DFT results

CsBiSeS in Cm; PBEsol0 (remark: doubtful: it includes the strain energy of another functional's geometry); energy of mixing ΔE_mix (reference states: CsBiSe2 and CsBiS2, both in space group R3m) 5.992 meV atom⁻¹
Cs3Bi3SeS5 in Cm; OFR2 (remark: doubtful: it includes the strain energy of another functional's geometry); energy of mixing ΔE_mix (reference states: CsBiSe2 and CsBiS2, both in space group R3m) 1.555 meV atom⁻¹